Task: estimate the r2SCAN molecular dynamics result for the recoil ejection of S from the surface of initially bare Mo(110), then modified (added S: 4.8 per nm²) (kick along the outward normal to the S atom, which has 3 S-Mo bonds to the surface and is outermost, 0.84 nm² cell at 0 K, one trajectory after a recoil of 6.297 eV).
Answer: force pulling the S back (at 8.9 fs) 3.96 eV/Å, force pulling the S back (at 19.91 fs) 3.76 eV/Å, force pulling the S back (at 35.28 fs) 1.75 eV/Å, force pulling the S back (at 52.91 fs) 1.06 eV/Å and force pulling the S back (at 82.58 fs) 0.42 eV/Å